When Mg_Zn in ordered Mg0.8Zn0.2Se [R3m, No. 160] (growth conditions giving the lowest defect formation energy) is calculated with r²SCAN+rVV10 with HSE06 band edges, the E_f(q = +2, E_F = E_VBM) is 0.74 eV, the E_f(q = +1, E_F = E_VBM) is 0.24 eV and the E_f(q = 0, E_F = E_VBM) is -0.09 eV.
We ran r²SCAN with HSE06 band edges on V_O in Al2La4O9 [P21/c, No. 14] (4e site at (0.43, 0, 0.11), most favorable growth conditions for the defect) (remark: further charges may be stable) and found that its E_f(q = +2, E_F = E_VBM) is -6.88 eV, its E_f(q = +1, E_F = E_VBM) is -3.33 eV and its E_f(q = 0, E_F = E_VBM) is 1.47 eV.